First-principles data

compound & symmetry & case & theory & remark & result \\
\hline
HfO$_{2}$ & #29 & substitutional Mg impurity at the Hf site next to a substitutional N impurity at the O site, charge +2, spin 1/2, on the O site with 3 Hf at a mean 2.10 Å, about C1 symmetry, nucleus: O with 4 Hf at 2.10 to 2.34 Å, 3.63 Å from the atom with the most spin & PBEsol on HSE06 geometries & the electron may be partly the host's own & isotropic ¹⁷O HFCC -3.01 MHz; ¹⁷O anisotropic HFCC A$_{aniso}$ (A∥ = A$_{iso}$ + 2A_aniso) -1.80 MHz; nuclear quadrupole coupling constant of ¹⁷O 0.92 MHz; Voronoi atomic spin population ρ 0.011 electrons \\
α-Al$_{2}$O$_{3}$ & #167 & substitutional C impurity at the Al site next to an Al vacancy defect, charge +1, spin 3/2, about C1 symmetry, nucleus: O with 4 Al at 1.86 to 2.04 Å, 9.98 Å from the atom with the most spin & r2SCAN on HSE06 geometries & a state with opposed spins is lower; the ground state is unsure; in a test radical the isotropic part was over 25% off the all-electron value & isotropic ¹⁷O HFCC -10.4 MHz; ¹⁷O anisotropic HFCC A$_{aniso}$ (A∥ = A$_{iso}$ + 2A_aniso) -8.07 MHz \\
monoclinic ZrO$_{2}$ & - & substitutional Si impurity at the Zr site next to a native O interstitial, charge +1, spin 1/2, about C1 symmetry, nucleus: O with 1 O at 1.32 Å, 1 Si at 1.85 Å and 1 Zr at 2.71 Å, part of the defect and with the most spin & DD-PBE0 on HSE06 geometries & - & isotropic ¹⁷O HFCC -42.5 MHz; ¹⁷O anisotropic HFCC A$_{aniso}$ (A∥ = A$_{iso}$ + 2A_aniso) -93.9 MHz; Voronoi atomic spin population ρ 0.514 electrons \\